LuTiO<sub>3</sub>Cl (#12), ε<sub>biax</sub> = +1.6% in the (010) plane, all other strains zero
functional: PET-MAD-S 1.6 (machine-learned potential)
energy relative to the unstrained cell: 4.543 meV/atom
mean in-plane stress, positive in tension: 3.063 GPa

cubic SrTiO<sub>3</sub>, ε<sub>biax</sub> = -3.6% in the (110) plane, all other strains zero
functional: rigid-ion Morse (force field)
energy relative to the unstrained cell: 44.76 meV/atom
mean in-plane stress, positive in tension: -18.05 GPa

ordered In<sub>0.2</sub>Ga<sub>0.8</sub>N (#160), ε<sub>biax</sub> = +3% in the (0001) plane, all other strains zero
functional: GFN1-xTB (tight binding)
energy relative to the unstrained cell: 15.87 meV/atom
mean in-plane stress, positive in tension: 5.774 GPa

zinc-blende GaN, ε_[111] = +3%, uniaxial
functional: PET-MAD-S 1.6 (machine-learned potential)
energy relative to the unstrained cell: 11.61 meV/atom
uniaxial stress, positive in tension: 10.82 GPa

TiSi<sub>2</sub>O<sub>6</sub> (#5), +2% equibiaxial strain in (100)
functional: rigid-ion Morse (force field)
energy relative to the unstrained cell: 1.752 meV/atom
mean in-plane stress, positive in tension: 0.934 GPa

Nb (Im-3m), +2% biaxial strain in the (001) plane
functional: SevenNet-l3i5 (machine-learned potential)
energy relative to the unstrained cell: 7.918 meV/atom
mean in-plane stress, positive in tension: 3.376 GPa

Sb<sub>2</sub>OTe<sub>2</sub>, free-standing 2D crystal, strained +1.5% along both in-plane axes
functional: PET-MAD-S 1.6+D3(BJ) (machine-learned potential)
energy relative to the unstrained cell: 2.838 meV/atom
mean in-plane stress, positive in tension: 0.611 N/m

ordered In<sub>0.5</sub>Ga<sub>0.5</sub>P<sub>0.5</sub>As<sub>0.5</sub> (#160), ε_[11-20] = +1.5%, uniaxial
functional: MACE-MPA-0 (machine-learned potential)
energy relative to the unstrained cell: 1.315 meV/atom
uniaxial stress, positive in tension: 1.109 GPa